Calculated properties

## ZrAuAl in F-43m, +2% biaxial strain in the (001) plane
WC results
energy relative to the unstrained cell: 9.119 meV/atom
mean in-plane stress, positive in tension: 3.651 GPa

## LiH in R3m, #160, -1.5% biaxial strain parallel to (0001)
LDA results
energy relative to the unstrained cell: 2.104 meV/atom
mean in-plane stress, positive in tension: -1.930 GPa